* parallel bilayer of CdI2-type ZnBr2 on HfSe2 in AbC CaB stacking, stacking listed bottom to top, anions in uppercase, layers strained to a common in-plane lattice constant: HSE06-D3(BJ) on r²SCAN+rVV10 geometries (remark: not checked against measurements; sensitive to the layer spacing, which this method didn't relax) total energy referenced to the AbC AbC stacking order 95.32 meV per unit cell